At the r2SCAN meta-GGA level, Fe3Al4N5 in C222 shows a volume per atom of 10.8 Å³/atom.